| compound | symmetry | case | method | result |
|---|---|---|---|---|
| MgAu2GeO4 | I-4 | - | r2SCAN | mass density 8.258 g/cm^3; average nearest-neighbor distance ⟨dNN⟩ 1.943 Å; unit cell dimension a 5.054 Å; lattice parameter c 8.737 Å; ⟨d⟩ from the Au site to its 4 NNs 2.408 Å |
| CaHN | I4mm | on the lattice of SrHN | DD-RSH-CAM | calculated bandgap 3.37 eV |